Simulation summary

We ran HSE06 on a titanium–hydrogen defect pair (Ti_{Hf}–H_{i}) in orthorhombic hafnium(IV) oxide (Pca2_1) (charge +2, spin 1/2, about C1 symmetry, nucleus: Hf with 7 O at 2.03 to 2.23 Å, 3.17 Å from the atom with the most spin) (remark: the electron may be partly the host's own) and found that its atomic spin population (Voronoi partitioning) is -0.005 electrons and its d contribution to the site's PAW-sphere spin magnetisation is -0.005 electrons.